First-principles data

Q: What does DFT-r2SCAN give for a Ga atom (neighbours O at 1.81, 1.84 and 1.91 Å; H at 1.56 Å; nearest metal In at 3.19 Å; 1.56 Å from the defect) at an O vacancy holding two H (charge 0; as two H on metals; the missing O was bonded to 3 Ga; nearest metals Ga at 2.1 Å, Ga at 2.3 Å, Ga at 2.9 Å, Zn at 3.0 Å and Ga at 3.2 Å) in amorphous In-Ga-Zn oxide (In:Ga:Zn = 1:4:1) (remark: such values missed their lab check; a learned potential made the glass; includes a lasting rearrangement of the glass)?
A: The quadrupole coupling C_Q of ⁷¹Ga is 23.3 MHz and the field-gradient asymmetry η is 0.78.

Task: estimate the LAK on r2SCAN geometries result for a Ga atom (bonded to 5 O at 1.85 to 1.99 Å) in a-In–Ga–Zn–O with cation ratio In:Ga:Zn = 2:3:1 (non-defective cell, melt-quench realization 4) (remark: such values missed their lab check; a learned potential made the glass; the sign means little, as η is near 1).
Answer: quadrupole coupling C_Q of ⁷¹Ga -7.1 MHz

Q: What does DFT-r2SCAN give for a Ga atom (bonded to 4 O; 2.94 Å from the defect) at interstitial H (charge -1; as a hydroxyl; nearest metals Ga at 2.5 Å, In at 2.5 Å, In at 2.9 Å, In at 2.9 Å and Ga at 2.9 Å) in amorphous In-Ga mixed oxide with a molar In-to-Ga ratio of 2:1 (remark: such values missed their lab check; a learned potential made the glass; metals trap two of the electrons, and in HSE06 such forms are almost never as stable as charge +1; includes a lasting rearrangement of the glass)?
A: The quadrupole coupling C_Q of ⁷¹Ga is -14.7 MHz and the field-gradient asymmetry η is 0.85.

Q: What does DFT-r2SCAN give for a Ga atom (bonded to 5 O; 3.79 Å from the defect) at interstitial H (charge +1; as a hydroxyl; nearest metals Ga at 2.3 Å, Ga at 2.3 Å, Ga at 2.5 Å, Ga at 2.5 Å and Ga at 3.1 Å) in Ga2O3 (amorphous) (remark: such values missed their lab check; a learned potential made the glass)?
A: The quadrupole coupling C_Q of ⁷¹Ga is 8.0 MHz and the field-gradient asymmetry η is 0.63.

Task: estimate the DFT-r2SCAN result for a Ga atom (with a share of the trapped electrons; neighbours O at 1.86, 1.88 and 1.90 Å; nearest metal Ga at 2.40 Å; 2.78 Å from the defect) at interstitial H (charge -1; as a hydroxyl; nearest metals Ga at 2.5 Å, Ga at 2.8 Å, Ga at 2.8 Å, Ga at 2.8 Å and Zn at 3.2 Å) in amorphous Ga-Zn mixed oxide with a molar Ga-to-Zn ratio of 5:1 (remark: such values missed their lab check; a learned potential made the glass; metals trap two of the electrons).
Answer: quadrupole coupling C_Q of ⁷¹Ga -26.8 MHz and field-gradient asymmetry η 0.26

Task: estimate the HSE06 on r2SCAN geometries result for a Ga atom (neighbours O at 1.81, 1.82 and 1.83 Å; H at 1.65 Å; nearest metal Zn at 2.89 Å; 1.65 Å from the defect) at an O vacancy holding two H (charge 0; as two H on metals; the missing O was bonded to 1 Ga and 3 Zn; nearest metals Ga at 1.8 Å, Zn at 2.0 Å, Zn at 2.7 Å, Zn at 2.8 Å and Zn at 3.1 Å) in amorphous Ga-Zn mixed oxide with a molar Ga-to-Zn ratio of 1:5 (remark: such values missed their lab check; a learned potential made the glass).
Answer: quadrupole coupling C_Q of ⁷¹Ga -8.8 MHz and field-gradient asymmetry η 0.82

Task: estimate the LAK on r2SCAN geometries result for a Ga atom (bonded to 5 O; 3.76 Å from the defect) at interstitial H (charge -1; as a hydroxyl; nearest metals Ga at 2.4 Å, Ga at 2.5 Å, Ga at 2.5 Å, In at 2.9 Å and Ga at 3.2 Å) in amorphous In-Ga mixed oxide with a molar In-to-Ga ratio of 1:2 (remark: such values missed their lab check; a learned potential made the glass; metals trap two of the electrons, and in HSE06 such forms are almost never as stable as charge +1).
Answer: quadrupole coupling C_Q of ⁷¹Ga -11.9 MHz

Task: estimate the DFT-r2SCAN result for a Ga atom (with a share of the trapped electrons; neighbours O at 1.87, 1.92 and 1.93 Å; nearest metal Ga at 2.50 Å; 1.6 Å from the defect) at an O vacancy with one H 2.2 Å away (charge -1; as H on metal; the missing O was bonded to 3 Ga; the metals nearest to the vacant site are Ga at 1.6 Å, Ga at 1.6 Å, Ga at 2.5 Å, Ga at 3.2 Å and Ga at 3.3 Å) in a-In–Ga–Zn–O with cation ratio In:Ga:Zn = 1:3:2 (remark: such values missed their lab check; a learned potential made the glass; metals trap two of the electrons, and in HSE06 such forms are almost never as stable as charge +1).
Answer: quadrupole coupling C_Q of ⁷¹Ga -21.5 MHz and field-gradient asymmetry η 0.64

Task: estimate the LAK on r2SCAN geometries result for a Ga atom (with a share of the trapped electrons; neighbours O at 1.85, 1.89 and 1.96 Å; nearest metal In at 2.63 Å; 1.43 Å from the defect) at an O vacancy (charge 0; the missing O was bonded to 1 In and 2 Ga; nearest metals Ga at 1.4 Å, In at 1.9 Å, Ga at 2.2 Å, In at 3.6 Å and Ga at 3.7 Å) in amorphous In-Ga mixed oxide with a molar In-to-Ga ratio of 1:1 (remark: such values missed their lab check; a learned potential made the glass).
Answer: quadrupole coupling C_Q of ⁷¹Ga 24.4 MHz and field-gradient asymmetry η 0.66

Q: What does r2SCAN with semicore states give for a Ga atom (bonded to 4 O at 1.82 to 1.90 Å) in amorphous In-Ga oxide (In:Ga = 3:1) (defect-free, quenched sample 5) (remark: such values missed their lab check; a learned potential made the glass)?
A: The quadrupole coupling C_Q of ⁷¹Ga is -11.1 MHz.

Task: estimate the r2SCAN with semicore states result for a Ga atom (bonded to 4 O at 1.82 to 1.89 Å) in a-In–Ga–Zn–O with cation ratio In:Ga:Zn = 10:1:1 (non-defective cell, melt-quench realization 5) (remark: such values missed their lab check; a learned potential made the glass).
Answer: quadrupole coupling C_Q of ⁷¹Ga -19.5 MHz

Q: What does LAK on r2SCAN geometries give for a Ga atom (bonded to 4 O; 3.41 Å from the defect) (the higher in coupling of 2 such) at an O vacancy with two H 4.0 and 5.8 Å away (charge +2; as one H on metal and a hydroxyl; the missing O was bonded to 3 Ga; the metals nearest to the vacant site are Ga at 2.1 Å, Ga at 2.2 Å, Ga at 2.6 Å, Ga at 2.8 Å and Ga at 3.0 Å) in amorphous In-Ga mixed oxide with a molar In-to-Ga ratio of 1:5 (remark: such values missed their lab check; a learned potential made the glass; includes a lasting rearrangement of the glass)?
A: The quadrupole coupling C_Q of ⁷¹Ga is -14.8 MHz.

Task: estimate the LAK on r2SCAN geometries result for a Ga atom (neighbours O at 1.82, 1.84, 1.90 and 1.95 Å; nearest metal Ga at 3.06 Å; 2.1 Å from the defect) at an O vacancy (charge +2; the missing O was bonded to 2 Ga and 1 Zn; nearest metals Zn at 2.1 Å, Ga at 2.1 Å, Ga at 2.5 Å, Ga at 3.1 Å and Ga at 3.7 Å) in amorphous Ga-Zn oxide (Ga:Zn = 1:1) (remark: such values missed their lab check; a learned potential made the glass; includes a lasting rearrangement of the glass).
Answer: quadrupole coupling C_Q of ⁷¹Ga 25.3 MHz and field-gradient asymmetry η 0.58

Task: estimate the DFT-r2SCAN result for a Ga atom (bonded to 4 O; 3.49 Å from the defect) at interstitial H (charge -1; as H on metal; nearest metals Ga at 1.5 Å, Ga at 2.7 Å, Ga at 2.8 Å, Ga at 3.2 Å and Zn at 3.3 Å) in amorphous InGaZnO4 with a low mass density of 5.53 g cm⁻³ (remark: such values missed their lab check; a learned potential made the glass; usually not the lowest form at this charge; includes a lasting rearrangement of the glass).
Answer: quadrupole coupling C_Q of ⁷¹Ga 20.3 MHz and field-gradient asymmetry η 0.66

Task: estimate the LAK on r2SCAN geometries result for a Ga atom (with a share of the trapped electrons; neighbours O at 1.91, 1.93 and 1.96 Å; nearest metal Zn at 2.55 Å; 1.65 Å from the defect) at an O vacancy with one H 2.5 Å away (charge -1; as H on metal; the missing O was bonded to 1 Ga and 2 Zn; the metals nearest to the vacant site are Zn at 1.3 Å, Ga at 1.7 Å, Ga at 2.8 Å, Zn at 2.9 Å and Zn at 3.4 Å) in a-In–Ga–Zn–O with cation ratio In:Ga:Zn = 1:3:6 (remark: such values missed their lab check; a learned potential made the glass; metals trap two of the electrons, and in HSE06 such forms are almost never as stable as charge +1).
Answer: quadrupole coupling C_Q of ⁷¹Ga -27.2 MHz and field-gradient asymmetry η 0.30

Q: What does HSE06 on r2SCAN geometries give for a Ga atom (bonded to 4 O; 3.54 Å from the defect) at an O vacancy (charge 0; the missing O was bonded to 3 Ga; nearest metals Ga at 1.3 Å, Ga at 1.8 Å, Ga at 2.9 Å, Zn at 3.4 Å and Ga at 3.5 Å) in amorphous Ga-Zn mixed oxide with a molar Ga-to-Zn ratio of 2:1 (remark: such values missed their lab check; a learned potential made the glass; includes a lasting rearrangement of the glass)?
A: The quadrupole coupling C_Q of ⁷¹Ga is -26.6 MHz.